Computed values

DFT-r2SCAN run on bulk diffusion of S in Ru (remark: this method missed its lab check) finished: energy of S in the substitutional position above its ground-state configuration there = 0.00 eV, relative energy of the substitutional S–vacancy pair on Ru sites, referenced to the most stable S state there = 1.75 eV, ΔE of the S interstitial or interstitialcy vs. the most stable S configuration there = 2.09 eV